r2SCAN run on V2ScYO6 in #164, spins antiparallel between neighbouring (0001) planes finished: net magnetization = 0.0 Bohr magnetons per atom
PBEsol run on Hg2CaSb2 in #139, external pressure of 4 GPa (remark: doubtful) finished: relative volume change = -9.062 %
HSE06 run on ZrRuN2 in P4/mmm finished: net magnetization = 0.1 Bohr magnetons per atom
WC run on Fe2O3 in R-3c, +1.5% biaxial strain in the (10-10) plane finished: mean density of states in a window of roughly ±0.2 eV centred on E_F = 0.674 states/eV per atom, spin polarization P close to the Fermi level = -98.38 %, highest spin moment of any atom = 0.909 μ_B [experiment: unstrained Fe2O3 (α, corundum, R-3c): ordered moment 5 μB (for Fe, approximate, neutron diffraction)]